## LaCl3 (10-10), reaction La* + 3 Cl* → La vacancy + LaCl3(g) at a top La atom (originally bonded to 8 Cl), cell area 1.96 nm²
ωB97M-V//r2SCAN+rVV10 results
remark: not checked against measurements
desorption energy of the volatile etch product: 5.44 eV

## argutite (GeO2), substitutional F on the O site adjacent to the O vacancy (F_O–V_O), charge state +1
r2SCAN results
remark: such values missed their lab check
O 1s XPS binding energy shift from the pristine host (initial-state approximation, one atom 5.0 Å away from the defect center): 0.56 eV
O 1s XPS binding energy shift from the pristine host (initial-state approximation, one atom 5.2 Å away from the defect center): 0.63 eV

## bare Ge(100), with buckled dimers (p(2×2)), SiH3Cl adsorbed, 1.28 nm² cell
rev-vdW-DF2//r2SCAN+rVV10 results
remark: this method missed its lab check on desorption
molecular adsorption energy (negative if bound): -0.39 eV

## IrAl (space group Pm-3m, #221), slip on (110) with slip vector [001], normal strain of −3% across the plane (negative = compressive), σ⊥ held at the resulting value and its work included
LDA on r2SCAN geometries results
remark: not checked against measurements
unstable stacking energy, atoms relaxed only perpendicular to the fault plane: 2456 mJ/m²